Ca3MgGe8O20 (space group Pm) by PBEsol → energy of mixing from CaGe2O5 and MgGe2O5 in the Pbam structure 3.971 meV/atom
CaMg3Ge8O20 (space group Pm) by r2SCAN → energy of mixing from CaGe2O5 and MgGe2O5 in the Pbam structure 5.238 meV/atom